According to r2SCAN+rVV10, a MgTiO$_{3}$(10$\bar{1}$4) (R$\bar{3}$)/LiAlGe(110) (F$\bar{4}$3m) junction has a work of separation (WoS) of 1.03 J/m2, a shortest nearest-neighbour distance across the interface of 1.81 angstrom and an interfacial dipole energy of -0.158 eV.

According to r2SCAN+rVV10, a SrPd$_{2}$(110) (Fd$\bar{3}$m)/GaP(110) (F$\bar{4}$3m) junction (remark: this method failed a lab check: work of separation) has a work of separation (WoS) of 1.81 J/m2.

According to r2SCAN+rVV10, a ThN(111) (Fm$\bar{3}$m)/Cu$_{3}$Sn(100) (Pmmn) junction has a work of separation (WoS) of 2.72 J/m2, a shortest nearest-neighbour distance across the interface of 2.93 angstrom and an interfacial contact potential of -1.06 eV.

At the r2SCAN+rVV10 level, I41/amd BaCu2O2(001) on F-43m ZnSe(100) shows a work of separation (WoS) of 1.28 J/m2, a shortest nearest-neighbour distance across the interface of 1.91 angstrom and an interfacial dipole energy of -2.04 eV.

At the r2SCAN+rVV10 level, a Sn(100) coating on ε-TaN-structured TaN(10$\bar{1}$1) shows an interfacial cleavage energy of 1.78 J/m2, an adhesion energy W$_{ad}$ (capped at twice the metal's surface energy) of 1.19 J/m2, a Young–Dupré contact angle of 0 ° and an interfacial distance of 1.94 angstrom.

At the r2SCAN+rVV10 level, a PdCoO$_{2}$(01$\bar{1}$2) (R$\bar{3}$m)/RbH(100) (Fm$\bar{3}$m) junction (remark: this method failed a lab check: work of separation) shows a work of separation (WoS) of 0.791 J/m2.

According to r2SCAN+rVV10, a Ca$_{2}$ZnN$_{2}$(110) (I4/mmm)/AlN(10$\bar{1}$0) (P6$_{3}$mc) junction has a work of separation (WoS) of 1.36 J/m2, a shortest nearest-neighbour distance across the interface of 2.12 angstrom and an interfacial dipole energy of -2.29 eV.

According to r2SCAN+rVV10, a SrSb$_{2}$O$_{6}$(11$\bar{2}$0) (P$\bar{3}$1m)/CuGaS$_{2}$(103) (I$\bar{4}$2d) junction has a work of separation (WoS) of 1.40 J/m2, a shortest nearest-neighbour distance across the interface of 1.70 angstrom and an interfacial dipole energy of -1.31 eV.

According to r2SCAN+rVV10, an In(101) (I4/mmm)/MnBi(10$\bar{1}$0) (P6$_{3}$/mmc) junction, lattice match 2 has a work of separation (WoS) of 0.969 J/m2, a shortest nearest-neighbour distance across the interface of 2.87 angstrom and an interfacial contact potential of -0.437 eV.

According to r2SCAN+rVV10, R-3c Zr3O(0001) on P-3m1 MgI2(0001) (remark: this method failed a lab check: work of separation) has a work of separation (WoS) of 0.422 J/m2.

At the r2SCAN+rVV10 level, Fm-3m Pt(100) on Cmcm NaAlF4(010) (remark: this method failed a lab check: work of separation) shows a work of separation (WoS) of 0.398 J/m2.

According to r2SCAN+rVV10, an AlAs(110) (F$\bar{4}$3m)/MgV$_{2}$O$_{6}$(001) (C2/m) junction has a work of separation (WoS) of 0.663 J/m2, a shortest nearest-neighbour distance across the interface of 1.83 angstrom and an interfacial dipole energy of 0.603 eV.